Simulation summary

amorphous InGaZnO4, O atom (neighbours Zn at 1.89 Å (which has 4 O), Ga at 1.97 Å (4 O), In at 2.37 Å (6 O), In at 2.37 Å (6 O); 1.89 Å from the defect) at an O vacancy (charge 0; the missing O was bonded to 1 In and 2 Ga; nearest metals Ga at 1.6 Å, Ga at 1.8 Å, In at 2.3 Å, Zn at 2.9 Å and Zn at 3.0 Å) by r²SCAN (remark: such values missed their lab check; a learned potential made the glass) → C_Q(¹⁷O) -2.27 MHz, ηQ 0.77